Compound & Case & Theory & Remark & E(+2/0) − E$_V$ in terms of the 4H-SiC valence band edge [eV] \\
\hline
O vacancy with added H and OH near the interface of nitrided SiO2 on the polar faces of 4H-SiC & nitrided SiO$_2$/4H-SiC(0001) Si-face interface 1, 0.9 Å into the amorphous SiO$_2$ & HSE & one site in one model; a lower structure may be missing; this method missed its lab check & 1.10 \\